Relaxed structures from a DFT study of interstitial O near the interface of amorphous HfO2 on amorphous Al2O3

They can include metastable forms and reference structures, such as a clean host or a free molecule. Learned potentials proposed many of the starting structures, and made any amorphous part.

A periodic cell (Al52Hf40O159), relaxed in r2SCAN:
251
Lattice="11 0 0 0 11 0 0 0 23.3476" pbc="T T T"
Al 7.804 5.733 0.005
Al 3.331 7.158 0.027
O 0.776 4.516 0.161
Hf 0.07 6.551 0.265
Hf 1.215 9.499 0.333
O 2.442 0.167 0.531
Hf 4.729 2.29 0.453
O 9.689 3.083 0.516
O 3.777 5.453 0.542
O 7.127 7.252 0.638
Hf 8.195 1.841 0.818
Hf 4.526 9.988 0.983
Hf 8.073 8.94 1.088
O 1.764 7.609 1.17
O 10.052 8.219 1.158
O 4.439 7.825 1.339
O 8.606 10.976 1.473
O 7.492 4.97 1.6
O 1.006 1.938 1.682
O 6.322 9.817 1.814
Hf 5.374 5.822 1.858
O 4.42 1.143 2.018
O 5.079 3.756 1.961
O 10.197 5.634 2.024
Hf 0.08 3.767 2.159
O 0.885 9.867 2.341
O 7.067 1.763 2.619
O 3.442 9.931 2.66
Hf 2.353 0.72 2.757
O 1.655 4.417 3.039
Hf 2.897 7.992 3.072
Hf 10.662 8.356 3.149
O 8.441 9.037 3.173
Hf 8.441 5.258 3.341
O 3.911 6.28 3.336
Hf 7.378 10.89 3.37
O 9.543 3.469 3.53
O 6.599 6.462 3.492
Hf 5.285 2.629 3.668
O 1.17 7.191 3.691
O 3.472 1.828 4.134
O 9.411 6.964 4.177
O 7.082 3.97 4.338
O 1.241 0.872 4.428
O 8.949 0.566 4.489
O 4.496 4.219 4.618
Hf 2.592 5.162 4.61
Hf 7.445 7.932 4.73
O 6.354 9.757 4.74
O 3.186 8.531 4.961
O 10.751 9.176 4.969
Hf 8.37 2.514 5.053
O 6.431 1.562 5.155
Hf 10.748 0.123 5.471
O 1.88 3.512 5.559
Hf 5.686 5.558 5.641
O 7.72 6.053 5.76
O 5.734 7.589 5.855
O 1.279 6.048 6.025
Hf 4.614 9.281 6.022
O 4.159 0.266 6.079
Hf 2.609 1.633 6.086
O 10.008 5.066 6.104
Hf 10.481 7.169 6.072
O 10.267 2.103 6.187
O 8.571 8.589 6.223
O 3.779 5.877 6.449
O 1.401 0.026 6.806
O 8.059 3.17 6.91
O 4.309 2.818 7.008
Hf 0.591 4.108 6.991
Hf 5.624 1.245 7.193
O 0.869 8.218 7.283
O 9.872 10.633 7.387
O 7.693 0.823 7.508
O 6.233 5.009 7.521
Hf 8.383 5.103 7.484
Hf 2.491 6.961 7.63
Hf 7.897 9.835 7.562
O 5.854 10.11 7.686
O 1.583 2.419 7.825
O 3.672 8.688 7.829
O 9.573 6.894 7.852
Hf 9.383 1.806 8.088
Hf 0.618 9.949 8.328
O 10.027 3.816 8.419
O 1.504 5.291 8.356
Hf 4.834 4.036 8.629
O 3.866 0.781 8.662
O 5.971 2.376 8.935
O 10.956 0.825 9.344
O 4.092 5.917 9.306
O 8.353 9.244 9.349
Hf 4.281 9.908 9.402
O 8.311 5.486 9.539
Hf 2.222 1.658 9.59
O 3.136 3.529 9.694
O 2.102 10.343 9.712
O 2.071 7.301 9.828
Hf 9.382 7.337 9.844
O 10.918 8.728 9.88
O 8.782 2.197 9.978
O 5.799 8.451 10.011
Hf 2.123 5.264 10.271
O 5.845 10.946 10.427
O 0.705 3.84 10.545
Hf 9.51 4.059 10.521
O 5.572 3.995 10.827
Hf 5.625 1.902 10.889
Hf 4.589 7.101 10.866
O 10.463 6.081 11.001
Hf 7.248 9.621 11.069
O 3.603 8.893 11.158
Hf 10.215 0.813 11.269
O 3.733 1.525 11.253
Hf 1.489 8.859 11.256
O 1.283 1.472 11.538
O 8.361 7.881 11.49
O 8.294 0.248 11.783
O 3.153 6.02 11.967
O 6.148 6.483 12.041
O 10.108 2.676 12.076
O 8.2 4.447 12.1
Al 6.459 4.728 12.123
O 0.016 10.115 12.094
Al 0.803 3.179 12.187
Al 2.742 1.25 12.723
O 6.547 2.065 12.693
Al 10.696 6.331 12.754
O 1.081 7.499 12.771
O 0.578 4.814 13.048
Al 7.486 7.335 12.974
O 6.819 9.095 12.992
O 2.158 10.534 13.235
Al 8.216 1.346 13.333
O 2.132 2.909 13.35
O 9.038 6.375 13.589
Al 2.739 6.747 13.585
O 4.282 0.689 13.663
O 9.918 0.755 13.689
O 6.474 4.535 13.916
O 3.583 8.29 13.943
Al 0.386 10.652 13.871
Al 8.286 4.525 14.013
Al 5.72 1.514 14.194
Al 3.626 10.065 14.241
O 8.723 2.826 14.328
O 4.362 5.967 14.366
O 7.115 0.444 14.514
Al 1.556 4.295 14.509
O 6.773 7.315 14.734
Al 6.887 9.683 14.669
O 0.928 1.164 14.965
Al 10.324 2.119 14.952
O 1.833 6.075 15.002
Al 4.915 7.558 14.978
Al 5.122 4.523 15.131
O 10.873 9.607 15.207
O 5.236 9.501 15.315
O 0.044 3.781 15.395
O 3.235 4.09 15.352
O 5.382 2.672 15.454
O 8.284 9.15 15.616
O 8.465 5.154 15.797
O 3.127 10.714 15.818
Al 8.251 7.269 15.855
Al 2.22 1.167 16.108
O 2.867 2.953 16.181
O 10.014 7.042 16.228
O 9.698 1.205 16.336
Al 9.362 10.4 16.358
Al 10.316 5.16 16.452
Al 0.098 8.42 16.501
O 4.285 7.296 16.643
Al 2.358 6.256 16.784
O 5.794 4.85 16.869
Al 4.384 10.235 17.041
Al 5.56 2.324 17.21
O 1.655 7.904 17.18
Al 7.579 4.669 17.293
O 0.816 5.472 17.345
O 7.287 2.84 17.424
O 7.37 7.11 17.443
O 5.345 0.646 17.492
Al 8.566 1.647 17.578
O 10.395 9.685 17.634
O 8.038 10.973 17.593
O 2.399 1.502 17.799
Al 5.621 7.546 17.772
Al 2.62 3.332 17.958
O 9.679 4.373 17.96
O 3.215 5.135 17.964
O 5.539 9.253 18.023
O 2.982 10.052 18.241
O 4.453 3.1 18.491
Al 4.931 4.936 18.488
Al 2.128 8.634 18.71
Al 6.839 10.277 18.655
O 1.185 3.519 18.999
Al 0.195 5.028 19.022
O 7.643 5.117 19.034
O 9.199 2.032 19.149
O 5.341 6.556 19.169
Al 8.025 6.978 19.242
Al 2.702 0.468 19.312
Al 10.708 10.349 19.255
O 9.739 6.897 19.506
O 7.66 8.875 19.463
O 0.88 0.589 19.638
Al 8.85 3.836 19.565
O 0.698 8.967 19.7
O 1.132 6.24 19.976
O 3.087 7.905 19.96
O 6.73 0.422 20.099
Al 1.005 2.275 20.235
O 2.776 1.993 20.294
O 5.387 4.432 20.302
Al 4.018 3.197 20.448
O 9.46 10.759 20.405
Al 8.293 1.273 20.531
Al 0.015 7.538 20.475
O 10.277 4.232 20.562
O 3.808 10.64 20.576
O 7.852 3.036 20.835
Al 2.711 6.298 20.785
Al 5.758 6.098 20.991
O 7.291 6.994 20.977
O 3.012 4.525 21.143
Al 7.286 8.736 21.177
Al 4.016 8.874 21.155
Al 5.327 0.296 21.278
O 5.107 2.235 21.457
O 5.698 9.373 21.544
Al 6.427 3.496 21.658
O 4.358 6.967 21.73
O 0.503 2.418 21.937
O 0.09 8.086 22.184
Al 9.557 10.629 22.152
O 8.501 1.023 22.314
Al 10.396 3.882 22.358
O 6.436 5.11 22.417
O 1.966 6.35 22.434
O 8.402 9.308 22.439
O 9.465 5.552 22.735
O 3.145 8.966 22.787
Al 2.529 4.567 22.918
O 0.095 10.957 22.901
O 5.219 0.391 23.058
O 2.859 2.803 23.244
Al 1.374 1.558 23.298
O 6.658 2.743 23.315

A periodic cell (Al52Hf40O159, charge -2), relaxed in r2SCAN:
251
Lattice="11 0 0 0 11 0 0 0 23.3476" pbc="T T T"
O 0.79 4.549 0.13
Hf 0.109 6.59 0.127
Hf 1.234 9.511 0.347
Hf 4.732 2.381 0.469
O 9.722 3.095 0.514
O 3.776 5.462 0.485
O 2.467 0.183 0.551
O 7.127 7.355 0.561
Hf 8.235 1.839 0.794
Hf 4.583 9.963 0.873
O 1.773 7.572 1.111
O 10.147 8.287 1.119
Hf 8.142 8.982 1.116
O 4.45 7.829 1.244
O 8.66 0.001 1.505
O 7.553 5.094 1.463
O 1.048 1.957 1.708
Hf 5.413 5.876 1.778
O 6.364 9.866 1.768
O 4.432 1.289 2.048
O 5.154 3.834 1.957
O 10.302 5.748 2.008
Hf 0.145 3.826 2.122
O 1.034 9.75 2.389
O 7.116 1.789 2.62
O 3.574 9.972 2.581
Hf 2.428 0.733 2.771
O 1.719 4.395 3.042
Hf 2.966 8.041 2.996
Hf 10.763 8.169 3.113
Hf 8.454 5.287 3.219
O 8.476 9.027 3.17
O 3.978 6.329 3.295
O 6.658 6.495 3.443
Hf 7.423 10.915 3.369
O 9.591 3.524 3.474
Hf 5.313 2.672 3.668
O 1.326 7.088 3.689
O 3.518 1.837 4.182
O 9.445 6.934 4.184
O 7.148 4.018 4.297
O 1.284 0.852 4.426
O 8.992 0.573 4.488
O 4.524 4.265 4.609
Hf 2.608 5.245 4.591
Hf 7.484 7.948 4.727
O 6.392 9.789 4.732
O 3.245 8.642 4.866
O 10.829 9.108 4.905
Hf 8.438 2.547 5.021
O 6.471 1.617 5.157
Hf 10.805 0.065 5.457
O 1.931 3.568 5.577
Hf 5.714 5.593 5.635
O 7.733 6.119 5.805
O 5.749 7.625 5.818
Hf 4.636 9.318 6.018
O 4.174 0.295 6.144
Hf 2.631 1.67 6.125
O 10.316 2.091 6.149
O 10.047 5.102 6.141
O 1.309 6.084 6.061
Hf 10.498 7.202 6.121
O 8.623 8.642 6.199
O 3.805 5.942 6.433
O 1.422 0.026 6.817
O 8.123 3.188 6.881
O 4.332 2.827 7.01
Hf 0.639 4.144 7.013
Hf 5.678 1.277 7.199
O 0.906 8.233 7.316
O 9.921 10.638 7.398
O 7.752 0.837 7.508
O 6.258 5.009 7.495
Hf 8.412 5.122 7.489
Hf 7.933 9.85 7.576
Hf 2.531 6.975 7.678
O 5.894 10.147 7.686
O 3.683 8.727 7.81
O 1.591 2.437 7.855
O 9.575 6.943 7.878
Hf 9.463 1.803 8.067
O 10.071 3.817 8.425
O 1.505 5.326 8.405
Hf 0.65 9.963 8.383
Hf 4.881 4.052 8.635
O 3.889 0.858 8.789
O 6.029 2.392 8.922
O 4.118 5.925 9.293
O 0.019 0.834 9.385
O 8.374 9.242 9.359
Hf 4.263 9.943 9.425
O 8.342 5.494 9.527
Hf 2.162 1.701 9.701
O 3.193 3.52 9.677
O 2.12 10.367 9.747
O 2.205 7.315 9.901
Hf 9.411 7.329 9.898
O 10.979 8.671 9.886
O 8.877 2.152 9.964
O 5.774 8.458 9.981
Hf 2.184 5.237 10.303
Hf 9.542 4.041 10.529
O 5.794 10.952 10.465
O 0.85 3.747 10.598
O 5.538 4.012 10.766
Hf 5.47 1.907 10.861
Hf 4.539 7.15 10.881
O 10.507 6.007 11.005
Hf 7.212 9.609 11.065
O 3.625 8.958 11.206
Hf 10.15 0.86 11.32
O 3.617 1.552 11.379
Hf 1.5 8.883 11.354
O 8.375 7.9 11.524
O 8.191 0.284 11.747
O 1.224 1.447 11.698
O 8.136 4.315 11.958
Al 6.449 4.744 12.041
O 3.187 5.954 12.008
O 6.13 6.501 12.02
O 10.935 10.072 12.042
O 10.143 2.737 12.082
Al 0.841 3.195 12.31
O 6.33 2.062 12.664
Al 10.691 6.249 12.797
O 1.068 7.446 12.77
Al 2.646 1.204 12.881
O 6.734 9.101 12.945
Al 7.475 7.317 13.028
O 0.59 4.772 13.155
O 2.085 10.384 13.17
Al 8.049 1.289 13.315
O 8.967 6.194 13.415
O 2.156 2.901 13.539
O 9.834 0.694 13.575
Al 2.731 6.631 13.645
O 4.107 0.629 13.81
O 6.504 4.583 13.828
Al 0.295 10.558 13.823
O 3.604 8.176 13.927
Al 8.292 4.482 13.954
Al 5.521 1.549 14.195
O 8.636 2.753 14.168
Al 3.501 9.948 14.282
O 6.911 0.488 14.473
O 4.322 5.878 14.504
Al 6.785 9.716 14.619
Al 1.531 4.173 14.774
O 6.792 7.405 14.768
Al 10.191 2.009 14.889
O 0.798 1.005 14.978
O 1.807 6.003 15.035
Al 4.944 7.534 15.024
Al 5.331 4.623 15.14
O 10.991 9.443 15.155
O 5.15 9.53 15.31
O 5.155 2.836 15.367
O 10.918 3.625 15.407
O 8.269 9.377 15.449
O 10.003 6.743 15.73
O 8.398 4.814 15.768
O 2.844 10.354 15.857
O 9.367 1.13 16.159
Al 8.486 7.723 16.162
O 2.562 4.093 16.322
Al 0.101 8.05 16.281
Al 10.155 5.001 16.364
Al 1.497 0.341 16.48
Al 9.523 10.267 16.501
O 4.472 7.346 16.706
O 5.797 4.878 16.908
Al 2.212 5.958 16.885
Al 4.322 10.223 16.969
Al 5.381 2.422 17.125
O 1.666 7.758 17.103
O 5.08 0.765 17.251
Al 7.588 4.549 17.307
O 9.726 8.628 17.257
O 7.129 2.744 17.427
O 0.557 5.501 17.38
Al 8.418 1.538 17.535
O 7.435 7.177 17.497
O 0.086 10.784 17.462
O 2.312 1.436 17.616
Al 2.448 3.165 17.798
Al 5.735 7.681 17.812
O 8.149 10.821 17.789
O 9.538 4.285 17.948
O 5.587 9.396 18.055
O 2.942 10.036 18.25
O 4.272 3.27 18.353
Al 4.889 5.115 18.491
O 3.172 5.633 18.52
Al 2.063 8.582 18.597
Al 6.972 10.137 18.837
O 1.131 3.513 18.96
Al 0.032 5.019 19.028
O 9.102 1.99 19.089
O 7.582 5.049 19.057
O 5.587 6.686 19.244
Al 10.817 10.528 19.179
Al 2.744 0.46 19.297
Al 7.926 6.873 19.312
O 0.539 8.947 19.454
Al 8.79 3.758 19.554
O 9.627 6.739 19.593
O 7.574 8.716 19.681
O 1.008 0.584 19.876
O 0.98 6.225 19.959
O 2.978 7.96 19.955
O 6.744 0.371 20.155
O 2.852 2.024 20.155
O 5.366 4.478 20.233
Al 1.091 2.322 20.27
Al 4.029 3.258 20.32
Al 2.663 6.196 20.425
Al 10.924 7.576 20.372
O 9.512 10.758 20.351
Al 8.309 1.239 20.524
O 3.86 10.639 20.549
O 10.226 4.133 20.551
O 7.825 2.991 20.848
Al 5.726 6.086 21.029
O 2.981 4.495 21.085
Al 3.986 8.861 21.127
Al 5.319 0.337 21.29
O 7.347 6.865 21.263
O 5.092 2.27 21.379
Al 7.23 8.632 21.397
Al 6.406 3.469 21.65
O 4.379 7.021 21.683
O 5.661 9.371 21.712
O 0.564 2.452 21.959
O 0.068 8.149 22.086
Al 9.635 10.602 22.093
O 8.581 1.006 22.302
Al 10.4 3.883 22.348
O 1.971 6.351 22.302
O 6.298 5.049 22.462
O 8.446 9.334 22.463
O 9.48 5.56 22.692
Al 2.529 4.603 22.832
O 3.104 8.985 22.752
O 0.12 10.976 22.928
O 5.187 0.48 23.056
Al 7.763 5.873 23.121
O 2.865 2.835 23.233
Al 1.406 1.576 23.32
O 6.681 2.701 23.291
Al 3.315 7.146 23.258

A periodic cell (Al52Hf40O159, charge -2), relaxed in r2SCAN:
251
Lattice="11 0 0 0 11 0 0 0 23.3476" pbc="T T T"
O 0.798 4.523 0.124
Hf 0.129 6.566 0.137
Hf 1.249 9.489 0.336
O 2.474 0.166 0.546
Hf 4.731 2.363 0.468
O 9.721 3.082 0.506
O 3.789 5.431 0.499
O 7.159 7.358 0.547
Hf 8.246 1.81 0.755
Hf 4.602 9.939 0.866
O 1.791 7.556 1.125
O 10.167 8.268 1.127
Hf 8.177 8.979 1.091
O 4.47 7.803 1.26
O 7.556 5.098 1.463
O 8.681 10.993 1.505
O 1.047 1.933 1.692
Hf 5.429 5.854 1.782
O 6.387 9.853 1.752
O 5.167 3.815 1.961
O 10.31 5.721 2.009
O 4.429 1.281 2.054
Hf 0.149 3.799 2.118
O 1.045 9.748 2.388
O 7.125 1.774 2.614
O 3.589 9.956 2.572
Hf 2.426 0.711 2.758
O 1.722 4.378 3.043
Hf 2.982 8.029 2.998
Hf 10.778 8.173 3.116
Hf 8.47 5.282 3.214
O 8.493 9.018 3.161
O 3.991 6.316 3.314
Hf 7.44 10.901 3.346
O 9.6 3.515 3.48
O 6.665 6.487 3.45
Hf 5.314 2.655 3.666
O 1.338 7.082 3.699
O 3.519 1.816 4.186
O 9.46 6.932 4.186
O 7.157 4.017 4.294
O 1.28 0.849 4.419
O 8.992 0.569 4.494
O 4.526 4.248 4.613
Hf 2.61 5.236 4.587
Hf 7.495 7.95 4.722
O 6.397 9.792 4.721
O 3.256 8.65 4.869
O 10.84 9.108 4.913
Hf 8.438 2.544 5.02
O 6.467 1.632 5.176
Hf 10.804 0.069 5.456
O 1.93 3.566 5.583
Hf 5.72 5.595 5.614
O 7.74 6.122 5.803
O 5.757 7.628 5.818
Hf 4.648 9.321 6.018
Hf 2.63 1.67 6.12
O 10.059 5.109 6.148
O 1.321 6.084 6.069
Hf 10.513 7.206 6.118
O 4.174 0.298 6.173
O 10.32 2.09 6.155
O 8.623 8.653 6.198
O 3.814 5.94 6.432
O 1.426 0.032 6.82
O 8.134 3.194 6.882
O 4.326 2.827 7.021
Hf 0.647 4.152 7.022
Hf 5.686 1.288 7.198
O 0.918 8.234 7.327
O 9.927 10.639 7.404
O 7.761 0.845 7.511
O 6.26 5.005 7.48
Hf 8.414 5.126 7.48
Hf 7.939 9.86 7.58
Hf 2.551 6.976 7.679
O 5.902 10.158 7.7
O 3.693 8.733 7.818
O 1.593 2.441 7.868
O 9.573 6.958 7.872
Hf 9.47 1.813 8.072
O 10.08 3.826 8.432
O 1.5 5.346 8.418
Hf 0.654 9.968 8.381
Hf 4.887 4.058 8.626
O 3.903 0.881 8.842
O 6.031 2.398 8.927
O 4.119 5.929 9.288
O 0.01 0.839 9.397
O 8.373 9.271 9.376
Hf 4.261 9.957 9.435
O 8.342 5.5 9.518
Hf 2.152 1.71 9.719
O 3.201 3.526 9.687
O 2.115 10.383 9.753
O 2.24 7.328 9.928
Hf 9.413 7.342 9.881
O 10.985 8.679 9.896
O 8.87 2.176 9.969
O 5.766 8.473 10.008
Hf 2.193 5.234 10.307
Hf 9.537 4.059 10.528
O 5.782 10.955 10.508
O 0.845 3.756 10.604
O 5.55 4.018 10.767
Hf 5.432 1.915 10.86
Hf 4.499 7.171 10.879
O 10.496 6.027 11.005
Hf 7.214 9.622 11.081
O 3.618 8.991 11.229
Hf 10.137 0.872 11.329
O 3.584 1.575 11.41
Hf 1.492 8.915 11.372
O 8.344 7.878 11.491
O 1.196 1.457 11.719
O 8.177 0.306 11.751
O 8.15 4.411 11.99
Al 6.436 4.763 12.046
O 3.177 5.952 12.021
O 6.097 6.518 12.027
O 10.118 2.756 12.085
O 10.902 10.076 12.07
Al 0.82 3.211 12.318
O 6.314 2.068 12.669
Al 10.696 6.279 12.784
O 1.067 7.464 12.773
Al 2.611 1.221 12.913
Al 7.46 7.326 12.987
O 6.822 9.102 13.009
O 0.557 4.789 13.154
O 2.054 10.381 13.187
Al 8.034 1.336 13.312
O 2.14 2.935 13.543
O 8.993 6.287 13.494
O 9.806 0.725 13.579
Al 2.704 6.637 13.654
O 4.093 0.632 13.814
O 6.488 4.598 13.832
O 3.582 8.182 13.931
Al 0.252 10.566 13.858
Al 8.28 4.527 13.952
Al 5.506 1.555 14.209
O 8.617 2.807 14.177
Al 3.488 9.953 14.277
O 6.925 0.514 14.488
O 4.29 5.892 14.522
Al 6.825 9.765 14.674
Al 1.504 4.189 14.785
O 6.764 7.288 14.752
O 0.807 1.054 14.928
Al 10.172 2.048 14.887
O 1.771 6.008 15.038
Al 4.904 7.547 15.036
Al 5.309 4.64 15.144
O 10.873 9.49 15.232
O 5.169 9.506 15.289
O 5.131 2.859 15.357
O 10.871 3.68 15.415
O 8.233 9.245 15.583
O 8.357 4.977 15.767
Al 8.211 7.442 15.911
O 2.845 10.373 15.851
O 9.922 6.882 15.985
O 9.298 1.158 16.107
O 2.535 4.097 16.323
Al 10.14 5.063 16.411
Al 1.535 0.438 16.451
Al 0.014 8.186 16.5
Al 9.505 10.321 16.52
O 4.461 7.375 16.724
O 5.778 4.904 16.91
Al 2.18 5.965 16.887
Al 4.331 10.23 16.964
O 5.136 0.758 17.146
Al 5.369 2.425 17.111
O 1.644 7.761 17.138
Al 7.57 4.586 17.323
O 0.119 0.039 17.396
O 7.115 2.791 17.401
O 0.55 5.489 17.416
Al 8.4 1.581 17.515
O 7.426 7.174 17.49
O 2.409 1.456 17.604
O 9.955 8.995 17.674
Al 2.45 3.183 17.814
Al 5.724 7.687 17.845
O 8.089 10.881 17.751
O 9.489 4.293 17.928
O 5.592 9.405 18.053
O 2.991 10.021 18.247
O 4.278 3.258 18.362
Al 4.878 5.101 18.505
O 3.153 5.595 18.509
Al 2.151 8.555 18.621
Al 6.982 10.139 18.825
O 1.104 3.476 18.964
Al 10.755 10.342 18.987
O 9.085 2.012 19.07
Al 0.035 4.997 19.061
O 7.577 5.074 19.079
Al 2.704 0.415 19.312
O 5.56 6.671 19.253
Al 7.967 6.891 19.304
Al 8.763 3.758 19.557
O 9.667 6.762 19.585
O 0.697 8.935 19.555
O 7.557 8.703 19.668
O 0.955 0.503 19.802
O 0.994 6.185 19.995
O 3.07 7.894 19.951
O 6.738 0.359 20.152
O 2.82 1.984 20.17
Al 1.04 2.222 20.226
O 5.36 4.455 20.241
Al 4.011 3.218 20.323
O 9.507 10.716 20.27
Al 2.677 6.158 20.432
Al 10.976 7.569 20.387
Al 8.321 1.213 20.489
O 10.195 4.144 20.546
O 3.855 10.605 20.567
O 7.812 2.967 20.841
Al 5.75 6.07 21.027
O 2.994 4.473 21.09
Al 4.017 8.829 21.146
Al 5.317 0.317 21.291
O 7.371 6.859 21.256
O 5.083 2.245 21.38
Al 7.248 8.625 21.395
Al 6.397 3.451 21.642
O 4.432 7.011 21.732
O 5.683 9.365 21.731
O 0.548 2.427 21.929
Al 9.683 10.579 22.006
O 0.094 8.128 22.109
O 8.625 0.983 22.267
Al 10.405 3.866 22.335
O 1.999 6.332 22.314
O 8.487 9.326 22.44
O 6.326 5.033 22.455
O 9.499 5.551 22.697
Al 2.539 4.58 22.835
O 3.124 8.959 22.764
O 0.144 10.952 22.895
O 5.192 0.466 23.061
Al 7.781 5.869 23.11
O 2.864 2.811 23.228
Al 1.403 1.55 23.294
O 6.68 2.678 23.283
Al 3.342 7.12 23.27
